According to DFT-HSE06, MgCdZn4O6 [P3] (-3% isotropic strain within the (0001) plane) has a calculated lowest direct bandgap of 2.523 eV, an E_strain of 15.54 meV per atom and an avg. in-plane stress (+ = tension) of -6.592 GPa.

At the GW (G0W0@HSE06) level, Cs2BaSrTe2F2 [P4mm] (under 6 GPa) shows a calculated lowest direct bandgap of 2.579 eV.

At the DFT-HSE06 level, GaAl4As5 [I-4m2] (uniaxial strain ε = -1% along [110]) shows a calculated lowest direct bandgap of 2.146 eV, a direction-averaged hole mass mh (harmonic mean) of 0.292 m0, an E_strain of 0.648 meV per atom and an axial stress under uniaxial loading (tensile positive) of -0.797 GPa.

At the HSE12s level, Ba4CuAuAs2 [P4/mmm] shows a calculated lowest direct bandgap of 0.998 eV.

According to PBE0-1/3, Ba2ZrS2Te2 [I4/mmm] has a calculated lowest direct bandgap of 1.705 eV.

According to r²SCAN+D3(BJ), C4H8N2S3 [P2_1] (under 3 GPa) has a calculated lowest direct bandgap of 1.622 eV.

At the DFT-HSE06 level, Sr2CaGa2As4 [C2/m] (-1.2% isotropic strain within the (001) plane) shows a calculated lowest direct bandgap of 0.461 eV.

At the DFT-HSE06 level, W3MoO12 [I4mm] (uniaxial strain ε = +2.4% along [100]) shows a calculated lowest direct bandgap of 1.419 eV, a median of the energy distribution of optical transitions of 6.225 eV, an E_strain of 12.22 meV per atom and an axial stress under uniaxial loading (tensile positive) of 11.88 GPa.